First-principles data

Calculations on the (112̄0) surface of Pb₄SSe₂Te (R3m) (film thickness 10.8 Å) with PET-OMat-S (machine-learned potential) yield a surface energy γ of 0.34 J/m2.